Simulation summary

At the PBEsol + dilute-defect thermodynamics level, Pd2Si [P-62m] (0.2 at.% excess Pd) (remark: the same calculation in r2SCAN missed its lab check on diffusion in compounds; a lower path may exist; may not be converged with the cell's size; the crystal distorts easily, so it may depend on the cell) shows an effective activation energy at 300 °C of diffusion by the Pd antisite-vacancy pair, formation plus migration (in the basal plane) of 2.41 eV.